According to DFT (PBEsol), V3Re2Al in P4/mmm, no. 123 has a DOS near EF (about ±0.2 eV) of 0.905 states/eV per atom, a spin polarisation in the vicinity of the Fermi level of 20.84 %, a polycrystalline shear modulus in the Voigt-Reuss-Hill approximation of 113.0 GPa, a Hill Young's modulus EH of 290.9 GPa, an elastic stiffness c11 of 405.0 GPa and an elastic stiffness c12 of 149.6 GPa.

At the HISS level, La2Pd4Ga3Si in P-4m2, no. 115 (remark: doubtful) shows a DOS near EF (about ±0.2 eV) of 0.395 states/eV per atom.

According to WC, Mn2Zn2N in P4/mmm, no. 123 has a DOS near EF (about ±0.2 eV) of 0.633 states/eV per atom, a spin polarisation in the vicinity of the Fermi level of -32.17 %, a maximum site-projected spin moment of 3.270 μB, a magnetocrystalline anisotropy energy (MAE, easy axis positive) of 0.072 meV per atom, a magneto-crystalline anisotropy energy (MAE) per volume (positive values favour an easy axis) of 0.951 MJ/m³ and an element-resolved orbital moment for the most magnetic element of 0.029 μB.

At the MVS level, ScRu2GeSi in I4mm, no. 107 shows a DOS near EF (about ±0.2 eV) of 0.546 states/eV per atom.

At the DFT-LDA level, Au2GeTe3 in Imm2, no. 44 shows a DOS near EF (about ±0.2 eV) of 0.263 states/eV per atom.

At the r2SCAN+rVV10 level, WAlS4 in Cmmm, no. 65 shows a DOS near EF (about ±0.2 eV) of 0.573 states/eV per atom.

At the DFT (PBEsol) level, HfZr2Rh3 in Immm shows a DOS near EF (about ±0.2 eV) of 0.477 states/eV per atom.

According to HSE06 hybrid DFT, YSi2 in P6/mmm (+3.38% shear strain between [1-100] and [11-20]) has a DOS near EF (about ±0.2 eV) of 0.494 states/eV per atom and an average Fermi velocity of 7.618 10⁵ m/s.

According to MGGAC, Cu2Al3 in P-3m1, no. 164 (+2.4% uniaxial strain along [1-100], other dimensions held) has a DOS near EF (about ±0.2 eV) of 0.222 states/eV per atom.

According to OFR2, MoCo4Ga3 in P4/mmm, no. 123 has a DOS near EF (about ±0.2 eV) of 0.629 states/eV per atom.

At the r2SCAN meta-GGA level, HfN in P6_3/mmc, no. 194 (-1.5% uniaxial strain along [0001]) shows a DOS near EF (about ±0.2 eV) of 0.235 states/eV per atom, a strain energy of 4.481 meV per atom and a uniaxial tensile stress (negative in compression) of -8.502 GPa.

At the r2SCAN+rVV10 level, MgTi2C in R3m shows a DOS near EF (about ±0.2 eV) of 0.634 states/eV per atom and an average Fermi velocity of 3.048 10⁵ m/s.

At the HSE06 hybrid DFT level, PuSi2 in P6/mmm, no. 191 (remark: not the ground state) shows a DOS near EF (about ±0.2 eV) of 0.317 states/eV per atom, a spin polarisation in the vicinity of the Fermi level of 30.14 % and a maximum site-projected spin moment of 5.153 μB.

At the r2SCAN meta-GGA level, Co2Pd2Ni3 in Imm2, no. 44 shows a DOS near EF (about ±0.2 eV) of 0.903 states/eV per atom, a spin polarisation in the vicinity of the Fermi level of -71.73 % and a maximum site-projected spin moment of 2.117 μB.

At the SCAN level, Mo2CrMn in Fm-3m, no. 225 shows a DOS near EF (about ±0.2 eV) of 0.888 states/eV per atom and an average Fermi velocity of 3.506 10⁵ m/s.

At the HLE17 level, Ca2Au2Ga3Al in Cm (at 2 GPa) shows a DOS near EF (about ±0.2 eV) of 0.318 states/eV per atom.

According to OFR2, Cs2ZnCl3F2 in Amm2, no. 38 (+1% uniaxial strain along [010], other dimensions held) has a DOS near EF (about ±0.2 eV) of 1.086 states/eV per atom.

According to HSE06 hybrid DFT, HfZrCo2Cu2Zn2 in P-4m2 has a DOS near EF (about ±0.2 eV) of 0.221 states/eV per atom, a spin polarisation in the vicinity of the Fermi level of 38.95 % and a maximum site-projected spin moment of 1.826 μB.

At the PBEsol+SOC level, FeIrNiAl in Pmmm, no. 47 shows a DOS near EF (about ±0.2 eV) of 0.896 states/eV per atom, a maximum site-projected spin moment of 2.681 μB and a maximum on-site orbital magnetic moment (absolute value) of 0.091 μB.

At the r2SCAN+rVV10 level, PdSe2 in P63/mmc shows a DOS near EF (about ±0.2 eV) of 0.530 states/eV per atom and an energy relative to the 1T phase of 284.7 meV per atom.

At the DFT (PBEsol) level, Sr2AgAuBi2 in P-4m2, no. 115 (-2% uniaxial strain along [100]) shows a DOS near EF (about ±0.2 eV) of 0.091 states/eV per atom, a strain energy of 2.039 meV per atom and a uniaxial tensile stress (negative in compression) of -1.113 GPa.

According to r2SCAN+rVV10, Sc4PtNi2In in R-3m, no. 166 has a DOS near EF (about ±0.2 eV) of 0.606 states/eV per atom.

According to r2SCAN meta-GGA, Ti5Si in Cmmm, no. 65 (remark: doubtful: the average over energy may be far from the value at the Fermi level itself, and can even change the other way) has a DOS near EF (about ±0.2 eV) of 0.984 states/eV per atom.

According to TM, Ir4N in Pm-3m has a DOS near EF (about ±0.2 eV) of 1.429 states/eV per atom.